Computed values

Formula  Symmetry  System  Method  Remark  Result
displacement of 3 H2O from [Ge(H2O)4]²⁺(aq) by C3H2O4²⁻(aq) to form [Ge(C3H2O4)(H2O)](aq)  -  ligand, in any protonation state: malonate  PBE0-D3(BJ)/SMD//B3LYP-D4 with 12 explicit outer waters  the same calculation in ωB97M-V/SMD missed its lab check; the method's mean absolute error on like measurements is 3.3 log units  decadic logarithm of the complexation constant at 25 °C 11.4
amorphous In-Zn oxide (In:Zn = 1:1)  -  O atom (bonded to 2 In and 2 Zn; 3.38 Å from the defect) at an O vacancy with one H 2.3 Å away (charge -1; as H on metal; the missing O was bonded to 1 In and 3 Zn; the metals nearest to the vacant site are In at 1.5 Å, Zn at 1.7 Å, Zn at 1.9 Å, Zn at 2.4 Å and Zn at 3.4 Å)  DFT-r2SCAN  not checked against measurements; a learned potential made the glass; it may ionize in a larger cell; metals trap two of the electrons, and in HSE06 such forms are almost never as stable as charge +1; without the cell's charged background, about 0.2 eV higher per unit of positive charge; with the core hole its sign may differ  O 1s binding energy shift without final-state effects, relative to the O average in the defect-free film 0.07 eV; O 1s BE shift (initial state only, same atom, defective minus pristine) 0.05 eV
cubic Y2O3  Ia-3, #206  complex of O-site N and O-site N, charge +4, C1 symmetry, atom: one of the defect's two N, with 1 N and 3 Y as neighbours  DFT-r2SCAN  -  on-site IFC along the stiffest principal axis (rest of the lattice fixed) 122.0 eV/Å²; on-site force constant along the intermediate principal axis (all other atoms fixed) 6.43 eV/Å²; on-site IFC (softest axis, other atoms fixed) 1.51 eV/Å²
perovskite BaTiO3 with 4 Ca for Ba and 4 Hf for Ti in 8 formula units  -  one quasi-random cell, stress-free, space group P1, pseudocubic axes a ≤ b ≤ c  r2SCAN+rVV10  not checked against measurements; the perovskite cell's tilts and polarity may come from its cation order  largest absolute difference between a cell angle and 90° 0.1 degrees
Si(100)-(2×1), with one Cl on each dimer atom  -  etch step (*Si)2(*SiCl)GeCl + Cl(g) → (*Si)(*SiCl)GeCl2 + *Si• (Cl• breaking the Ge-Si back bond, from the Ge side; Ge in place of the reacting Si atom), 1.18 nm² cell  r2SCAN+rVV10  not checked against measurements; without the halogen atom's spin-orbit coupling  reactant adsorption energy before reaction (negative means binding) -0.33 eV; energy of reaction, separated reactants to product -1.19 eV
polar orthorhombic (Pca21) ZrO2 with Sr on 6.25% of the cation sites and Ta on 12.5% of the cation sites  -  stress-free, one quasi-random Zr26Ta4Sr2O64 cell, uniform polarization reversal with the polar and spacer layers swapping roles  r2SCAN+rVV10  not checked against measurements; the band's highest image may be no saddle; another path to the same state is lower  ferroelectric switching energy barrier 59.9 meV per formula unit
(100) germanium with a 2×1 dimer reconstruction and every dimer atom singly H-terminated  -  etch step (*Ge)2(*GeH)Ge• + CCl4(g) → (*Ge)2(*GeH)GeCl + CCl3(g) (the dangling bond taking Cl from CCl4), simulation cell of 1.28 nm²  r2SCAN+rVV10  so low a frequency is only rough  lower bound for the imaginary wavenumber at the transition state 67 cm^-1
C  Fd-3m, #227  complex of an interstitial H atom and a single vacancy, spin-polarized, total moment 2 μB at charge state -1 and 1 μB at charge state -2  DD-r2SCAN  -  configuration-coordinate difference ΔQ between the q = -1 and q = -2 equilibrium geometries 0.38 amu^½ Å; largest single-atom relaxation between charge states -1 and -2 0.07 angstrom
aqueous species La(NH2OH)(OH)(H2O)6²⁺  -  square antiprismatic, singlet, ligand bound by 1 amine N, protonated at O on N; ligand, in any protonation state: hydroxylamine  ωB97M-V/SMD//B3LYP-D4 with no outer waters  -  La–N(amino) WBI 0.25; Wiberg bond order of the La–hydroxide bond 0.50; minimum La–water Wiberg bond order 0.24; maximum La–OH₂ Wiberg bond index 0.25
dissociation of MoCl3* into MoCl2* and Cl* on the Si-terminated Mo3Si(110) surface precovered with 17.7 Si atoms/nm²  -  in-plane cell area 1.35 nm²  harmonic transition-state theory on r2SCAN+rVV10//rev-vdW-DF2  the same calculation in rev-vdW-DF2 missed its lab check on clean surfaces' barriers; the surface itself rearranges; an adsorbed state may be short-lived; the search may have missed a lower arrangement of the layer  decadic logarithm of the forward rate coefficient in s⁻¹ at 200 °C 9.8; decadic logarithm of the forward rate coefficient in s⁻¹ at 300 °C 10.2; decadic logarithm of the forward rate coefficient in s⁻¹ at 400 °C 10.6; log10 of the reverse rate coefficient in s⁻¹ per surface site at 300 °C, for unit coverages of the reacting species 4.6
a-In–Ga–Zn–O with cation ratio In:Ga:Zn = 3:1:1  -  O atom (bonded to 2 In and 2 Ga; 3.02 Å from the defect) at an O vacancy (charge 0; the missing O was bonded to 1 In and 2 Ga; nearest metals In at 1.5 Å, Ga at 1.6 Å, Ga at 2.4 Å, Zn at 2.7 Å and In at 3.4 Å)  LAK on r2SCAN geometries  such values missed their lab check; a learned potential made the glass  ¹⁷O QCC (C_Q) 3.02 MHz
extra Ni atom in H-free amorphous silicon oxycarbide with 9% C  -  +2 charge state, Fermi level at the middle of the gap, averaged over supercells using the most stable site in each  HSE06 on r2SCAN geometries  not checked against measurements; the glass is a bond-switching model  insertion energy relative to an isolated Ni atom -0.46 eV
wurtzite GaN  P63mc, #186  complex of Ga-site Ge and Ga-site Ca, ground-state configuration in each charge state  DFT-HSE06  not checked against measurements  lowest principal value of the elastic dipole tensor for q = +1, EF = E_VBM (positive = expansive) 9.4 eV; intermediate principal value of the elastic dipole tensor (positive = expansive) for charge state +1, Fermi level at the VBM 14.2 eV; largest eigenvalue of the defect force-dipole tensor at charge +1, with the Fermi level at the valence band edge (positive when the defect expands the lattice) 14.5 eV
otherwise clean InP(111)A-2×2  -  reaction C(CH3)3* → H* + CH2C(CH3)2(g) (β-hydride elimination; the group's β H atom goes to the In atom that bore the alkyl) at two bonded surface atoms (In-C(CH3)3 and bare P), A = 1.80 nm² per surface cell  r2SCAN+rVV10  -  d(H-In) of the new bond, product 1.74 angstrom
β-Si3N4(0001) with 6.0 NH2 and 6.0 NH per nm²  -  reaction N-SiHCl2* + NH2 → N-SiCl2* + NH3 (hydrogen abstraction by a radical; following N-H* + SiHCl3 → N-SiHCl2* + HCl; the grafted Si is bonded to one NH of the surface), 1.50 nm² cell  transition-state theory on RPBE//r2SCAN+rVV10  not checked against measurements  log10 of the reaction rate per free site (s⁻¹) from the gas phase at 1 Torr and 100 °C 2.9; log10 of the reaction rate per free site (s⁻¹) from the gas phase at 1 Torr and 200 °C 3.0; log10 of the reaction rate per free site (s⁻¹) from the gas phase at 1 Torr and 300 °C 3.1; log10 of the reaction rate per free site (s⁻¹) from the gas phase at 1 Torr and 400 °C 3.2
CaF2(111)  -  reaction CaI* + F* + HI(g) → CaI2* + HF(g) at a top Ca atom (originally bonded to 7 F), surface area of 1.52 nm² per cell  RPBE//r2SCAN+rVV10  not checked against measurements; a state may be metastable  reaction energy of ligand uptake 0.33 eV